DFT results

When CH3NCH2 on the Ni/Si-terminated (111) surface of NiSi is calculated with detailed balance with unit sticking on RPBE//rev-vdW-DF2 (remark: the same calculation in rev-vdW-DF2 missed its lab check on binding energies), the log10 of the desorption rate constant in s⁻¹ (200 °C) is 3.5, the log10 of the desorption rate constant in s⁻¹ (300 °C) is 6.0 and the log10 of the desorption rate constant in s⁻¹ (400 °C) is 7.8.